Calculated properties

Calculations on a (001)-oriented SrCu2GeS4 surface (#121) with HSE06, as a correction to r2SCAN+rVV10 yield an ionization energy (HSE06) of 5.56 eV and an EA (HSE06, most stable surface) of 3.72 eV. Calculations on the (001) surface of Bi3O2Se3 (I4/mmm) with HSE06, as a correction to r2SCAN+rVV10 yield an ionization energy (HSE06) of 5.32 eV and a depth of the HSE06 conduction band minimum below the vacuum level of 4.43 eV. With HSE06, as a correction to r2SCAN+rVV10, we obtain for the (100) surface of Ge4TeSe3 (Pmn21) an ionization energy (HSE06) of 4.61 eV and a depth of the HSE06 conduction band minimum below the vacuum level of 3.73 eV. With HSE06, as a correction to r2SCAN+rVV10, we obtain for a (110)-oriented chalcopyrite CuGaTe2 surface an ionization energy (HSE06) of 5.14 eV and an EA (HSE06, most stable surface) of 3.74 eV. With HSE06, as a correction to r2SCAN+rVV10, we obtain for a (101)-oriented Cr2F5 surface (#15) (remark: about 0.3 eV more on a face of like energy; a learned potential puts a cut that couldn't be used 0.12 J/m² lower) an ionization energy (HSE06) of 6.46 eV and an EA (HSE06, most stable surface) of 3.88 eV. With HSE06, as a correction to r2SCAN+rVV10, we obtain for a (221)-oriented Cu2ZnSiTeS3 surface (#8) (remark: from the mean of two faces 0.3 eV apart) an ionization energy (HSE06) of 5.68 eV and a depth of the HSE06 conduction band minimum below the vacuum level of 3.69 eV. Calculations on the (11-1) surface plane of SrLaO2(O2) (#8) with HSE06, as a correction to r2SCAN+rVV10 yield an ionization energy (HSE06) of 6.07 eV and an EA (HSE06, most stable surface) of 4.44 eV. Calculations on the (010) surface plane of YO(NO3) (#54) with HSE06, as a correction to r2SCAN+rVV10 yield an ionization energy (HSE06) of 9.03 eV and a depth of the HSE06 conduction band minimum below the vacuum level of 4.45 eV. Calculations on the (011) surface of monazite-type BiPO4 (P21/c) with HSE06, as a correction to r2SCAN+rVV10 (remark: about 0.4 eV more on a face of like energy) yield an ionization energy (HSE06) of 8.56 eV and an EA (HSE06, most stable surface) of 3.22 eV. With HSE06, as a correction to r2SCAN+rVV10, we obtain for a (11-20)-oriented ZnIn2SnO6 surface (#146) (remark: from the mean of two faces 0.4 eV apart; about 0.9 eV less on a face of like energy; a learned potential puts a cut that couldn't be used 0.26 J/m² lower) an ionization energy (HSE06) of 8.60 eV and an EA (HSE06, most stable surface) of 5.60 eV. Calculations on a (010)-oriented Li2In2SiSe6 surface (#9) (atoms: as cut, against: water) with HSE06, as a correction to r2SCAN+rVV10 yield an ionization energy (HSE06) of 6.30 eV and a depth of the HSE06 conduction band minimum below the vacuum level of 3.86 eV. With HSE06, as a correction to r2SCAN+rVV10, we obtain for a (10-10)-oriented hexagonal InGaO3 surface an ionization energy (HSE06) of 7.30 eV and a depth of the HSE06 conduction band minimum below the vacuum level of 3.99 eV. Calculations on the (10-11) surface of CaMn2F6 (P-31m) with HSE06, as a correction to r2SCAN+rVV10 yield an ionization energy (HSE06) of 6.87 eV and an EA (HSE06, most stable surface) of 2.04 eV. With HSE06, as a correction to r2SCAN+rVV10, we obtain for a (11-1)-oriented AuPO4 surface (#15) an ionization energy (HSE06) of 8.99 eV and an EA (HSE06, most stable surface) of 5.33 eV. Calculations on the (100) surface of Mn2Ti3O8 (C2/m) (atoms: as cut) with HSE06, as a correction to r2SCAN+U+rVV10 yield an ionization energy (HSE06) of 3.44 eV and a depth of the HSE06 conduction band minimum below the vacuum level of 0.37 eV. With HSE06, as a correction to r2SCAN+rVV10, we obtain for a (110)-oriented BiTiNbO6 surface (#33) (against: TiO2) (remark: about 0.7 eV more on a face of like energy) an ionization energy (HSE06) of 6.30 eV and a depth of the HSE06 conduction band minimum below the vacuum level of 2.63 eV.